DFT results

scheelite-type scandium vanadate (space group I4₁/a, no. 88), sodium incorporated on the scandium sublattice, substitution level 1/4 | OFR2 (remark: doubtful: it includes the strain energy of another functional's geometry) | substitution energy 8.83 eV
tetragonal ZrNi₂Si₂ (space group I4/mmm, no. 139), vanadium incorporated on the silicon sublattice, substitution level 1/10 | SevenNet-0 (machine-learned potential) | substitution energy 2.12 eV
orthorhombic LaPd₄Ga (space group Cmmm, no. 65), indium incorporated on the gallium sublattice, substitution level 1/6 | r2SCAN meta-GGA | substitution energy 0.46 eV
monoclinic RbTlCdSe₂ (space group C2/m, no. 12), chlorine incorporated on the selenium sublattice (3-fold site), substitution level 1/12 | GGA-PBEsol | substitution energy -0.09 eV
Cu3SbSe4 (space group I-42m), Re substituting for Sb, 1 in 4 | DFT-LDA (remark: doubtful: it includes the strain energy of another functional's geometry) | substitution energy 1.64 eV
tetragonal BeHgS₂ (space group P4̄m2, no. 115), silver incorporated on the mercury sublattice, substitution level 1/8 | SOGGA | substitution energy 0.61 eV
orthorhombic Y₅Ge₃ (space group Fmmm, no. 69), indium incorporated on the germanium sublattice (9-fold site), substitution level 1/12 | r2SCAN+rVV10 | substitution energy 1.20 eV
Ni8AgCu3Sn4 (space group P4/mmm), As substituting for Sn (next to 4 Ag, 2 Cu and 8 Ni), 1 in 8 | optB86b-vdW (remark: doubtful: it includes the strain energy of another functional's geometry) | substitution energy 0.41 eV
FeIr7 (space group I4/mmm), Mn substituting for Fe, 1 in 4 | HSE06 hybrid DFT (remark: doubtful: it includes the strain energy of another functional's geometry) | substitution energy -0.12 eV
triclinic Nb₂O₅ (niobium(V) oxide) (space group P1̄, no. 2), ruthenium incorporated on the niobium sublattice, substitution level 1/8 | GGA-PBEsol (remark: doubtful: it relaxed to a cell whose proportions differ from the given one's by over 8%) | substitution energy 7.24 eV
CaPd2GeSi (space group I4mm), Ga substituting for Si, 1 in 5 | SG4 | substitution energy 0.34 eV
Y4SnPTe2 (space group P2/m), I substituting for Te (site 1 of 2), 1 in 8 | rMS-RPBEl | substitution energy 1.00 eV
cubic BaMoO₃, bromine incorporated on the oxygen sublattice, substitution level 1/24 | r2SCAN meta-GGA (remark: doubtful: the cell's symmetry or starting geometry may have kept it from a lower structure) | substitution energy 6.28 eV
chromium gallium carbide MAX phase, lithium incorporated on the gallium sublattice, substitution level 1/8 | r2SCAN meta-GGA | substitution energy 0.42 eV
tetragonal BaSc₂O₄ (space group I4₁/amd, no. 141), lutetium incorporated on the scandium sublattice, substitution level 1/8 | PET-OMat-S (machine-learned potential) | substitution energy -0.51 eV
Chevrel-phase Mo₃Se₄, boron incorporated on the selenium sublattice (3-fold site), substitution level 1/16 | MACE-MPA-0 (machine-learned potential) | substitution energy 3.05 eV